TaW10Mo3As (P3m1)
functional: r²SCAN
density: 16.64 g/cm³
energy above competing phases: 86 meV/atom
cohesive energy: 7.16 eV/atom
states at Fermi level: 0.41 per eV per atom

MoRe16OsAs42 (Cm), (110) facet
functional: r2SCAN+rVV10
surface energy: 1.12 J/m²

ordered Cs0.5Rb0.5Te (Pmc21)
functional: r2SCAN+rVV10
magnetic moment: 0.00 μB per atom

V5W3O20 (P1)
functional: r2SCAN+U
density: 5.27 g/cm³
energy above competing phases: 26 meV/atom
observed: V5W3O20 (monoclinic, R-Nb2O5 type, C2/m): density 5.21 g/cm³ (X-ray density)